{"compound": "Y2AgAu3In2", "space_group": "P-4m2", "method": "PET-MAD-S 1.6 (machine-learned potential)", "volume [Å³/atom]": 21.1}
{"compound": "Ba2MgAu", "space_group": "P4/mmm", "method": "PET-MAD-S 1.6 (machine-learned potential)", "volume [Å³/atom]": 35.7}
{"compound": "tetragonal YCo2Ge2 (yttrium cobalt germanide)", "space_group": "I4/mmm, No. 139", "system": "biaxially strained by -3% in the (001) plane", "method": "DFT-PBEsol", "volume [Å³/atom]": 14.8}
{"compound": "Sr3Ca3CoCu2Al3", "space_group": "Cm", "method": "HSE03+SOC", "volume [Å³/atom]": 31.2}
{"compound": "orthorhombic SrAuAs (strontium gold arsenide)", "space_group": "Cmcm, No. 63", "method": "optPBE-vdW", "volume [Å³/atom]": 25.6}
{"compound": "GeSiO4", "space_group": "P2221", "method": "vdW-DF3-opt1", "volume [Å³/atom]": 14.7}
{"compound": "hexagonal Ti3Ta2CN4", "space_group": "P-6m2, No. 187", "method": "PET-OMat-S (machine-learned potential)", "volume [Å³/atom]": 10.4}
{"compound": "monoclinic Nb5VN3 (niobium vanadium nitride)", "space_group": "Cm, No. 8", "method": "DFT-r2SCAN", "volume [Å³/atom]": 13.0}
{"compound": "rhombohedral Ir-Pt-Rh compound IrPt3Rh4", "space_group": "R-3m, No. 166", "system": "pressurized to 1.5 GPa", "method": "DFT-r2SCAN", "volume [Å³/atom]": 14.3}
{"compound": "rhombohedral Hg3Zn4S6Se", "space_group": "R3m, No. 160", "system": "pressurized to 1 GPa", "method": "DFT-r2SCAN", "volume [Å³/atom]": 22.2}
{"compound": "triclinic LiCdInSe3 (lithium cadmium indium selenide)", "space_group": "P1, No. 1", "method": "DFT-PBEsol", "volume [Å³/atom]": 26.5}
{"compound": "rhombohedral WAg3O3F3", "space_group": "R3, No. 146", "method": "PET-OMat-S+D3(BJ) (machine-learned potential)", "volume [Å³/atom]": 14.4}